First-principles data

Within ωB97X-D3(BJ), the gas-phase addition MoO2(acac)2 + H2O → MoO(acac)2(OH)2 (acac: acetylacetonate) is found to have a d(H–O) of the broken bond in the product of 2.98 Å, a H–O Mayer bond order in the product (broken bond) of 0.00, a d(Mo–O) of the new bond in the product of 1.86 Å, a MBO of the newly formed Mo–O bond in the product of 1.13, a d(H–O) of the new bond in the product of 0.97 Å and a MBO of the newly formed H–O bond in the product of 0.93.